{"compound": "Zr3CuZn2", "space_group": "P4mm", "method": "DFT (r2SCAN)", "theoretical density [g cm⁻³]": 7.143, "average nearest-neighbor distance ⟨d_NN⟩ [Å]": 2.791, "unit cell dimension a [Å]": 3.153, "lattice constant c [Å]": 10.94, "mean Cu-site bond distance (CN = 14) [Å]": 2.937}
{"compound": "CuAu2", "space_group": "C2/m", "method": "DFT (r2SCAN)", "theoretical density [g cm⁻³]": 16.17, "average nearest-neighbor distance ⟨d_NN⟩ [Å]": 2.726, "unit cell dimension a [Å]": 8.818, "b-axis length [Å]": 3.930, "lattice constant c [Å]": 5.646, "angle β between the conventional lattice vectors a and c [deg]": 106.1}
{"compound": "Ba2CaF6", "space_group": "Immm", "method": "DFT (r2SCAN)", "theoretical density [g cm⁻³]": 4.508, "average nearest-neighbor distance ⟨d_NN⟩ [Å]": 2.462, "unit cell dimension a [Å]": 4.217, "b-axis length [Å]": 5.993, "lattice constant c [Å]": 12.50, "mean Ca-site bond distance (CN = 8) [Å]": 2.437}
{"compound": "D019 Ni3Sn", "experimental value": "a = 5.298 Å (LT, Mg3Cd type, XRD)", "method": "DFT (r2SCAN)", "theoretical density [g cm⁻³]": 9.767, "average nearest-neighbor distance ⟨d_NN⟩ [Å]": 2.539, "unit cell dimension a [Å]": 5.246, "lattice constant c [Å]": 4.206, "minimum nearest-neighbour distance for Sn [Å]": 2.624}